Computed values

Within HSE06 on r2SCAN geometries, a Zn atom (bonded to 5 O; 3.49 Å from the defect) at an O vacancy (charge 0; the missing O was bonded to 1 In, 2 Ga and 1 Zn; nearest metals In at 1.6 Å, Zn at 2.0 Å, Ga at 2.3 Å, Ga at 2.5 Å and Ga at 2.8 Å) in InGaZnO4 (amorphous) (remark: such values missed their lab check; a learned potential made the glass) is found to have a ⁶⁷Zn quadrupolar coupling constant C_Q of -17.9 MHz.
A Zn atom (bonded to 4 O at 1.89 to 2.04 Å) (the lower in coupling of 2 such) in amorphous indium-zinc oxide (1:3 In:Zn) (quenched structure 3, no defects) was studied in r2SCAN (remark: such values missed their lab check; a learned potential made the glass), where its ⁶⁷Zn quadrupolar coupling constant C_Q equals -25.9 MHz and its EFG asymmetry parameter η equals 0.39.
A Zn atom (bonded to 4 O at 1.89 to 2.17 Å) in amorphous 1:3:6 indium-gallium-zinc oxide (quenched structure 4, no defects) was studied in r2SCAN with semicore states (remark: such values missed their lab check; a learned potential made the glass), where its ⁶⁷Zn quadrupolar coupling constant C_Q equals 37.2 MHz.
A Zn atom (bonded to 4 O at 1.89 to 2.05 Å) in amorphous 4:2:3 indium-gallium-zinc oxide (quenched structure 3, no defects) was studied in HSE06 on r2SCAN geometries (remark: such values missed their lab check; a learned potential made the glass), where its ⁶⁷Zn quadrupolar coupling constant C_Q equals -20.0 MHz.
Within LAK on r2SCAN geometries, a Zn atom (bonded to 4 O; 3.48 Å from the defect) at interstitial H (charge +1; as a hydroxyl; nearest metals Zn at 2.4 Å, Zn at 2.4 Å, Zn at 2.6 Å, Zn at 2.8 Å and Zn at 2.8 Å) in amorphous gallium-zinc oxide (1:5 Ga:Zn) (remark: such values missed their lab check; a learned potential made the glass; includes a lasting rearrangement of the glass) is found to have a ⁶⁷Zn quadrupolar coupling constant C_Q of 24.0 MHz.
Within HSE06 on r2SCAN geometries, a Zn atom (bonded to 4 O; to 5 O without the defect; 3.81 Å from the defect) at an O vacancy holding one H (charge +1; as H on metal; the missing O was bonded to 1 In and 3 Zn; nearest metals Zn at 1.7 Å, In at 2.2 Å, Zn at 2.4 Å, Zn at 2.5 Å and In at 3.3 Å) in amorphous indium-zinc oxide (1:1 In:Zn) (remark: such values missed their lab check; a learned potential made the glass) is found to have a ⁶⁷Zn quadrupolar coupling constant C_Q of 20.2 MHz.
A Zn atom (bonded to 4 O; 3.77 Å from the defect) at an O vacancy holding two H (charge +2; as one H on metal and a hydroxyl; the missing O was bonded to 2 In and 2 Zn; nearest metals In at 2.0 Å, Zn at 2.5 Å, In at 2.8 Å, Zn at 3.1 Å and Zn at 3.5 Å) in amorphous In-Ga-Zn oxide (In:Ga:Zn = 1:1:2) was studied in LAK on r2SCAN geometries (remark: such values missed their lab check; a learned potential made the glass), where its ⁶⁷Zn quadrupolar coupling constant C_Q equals -18.9 MHz.
A Zn atom (bonded to 4 O at 1.94 to 2.07 Å) in amorphous 3:1:2 indium-gallium-zinc oxide (quenched structure 6, no defects) was studied in r2SCAN (remark: such values missed their lab check; a learned potential made the glass), where its ⁶⁷Zn quadrupolar coupling constant C_Q equals -15.4 MHz and its EFG asymmetry parameter η equals 0.84.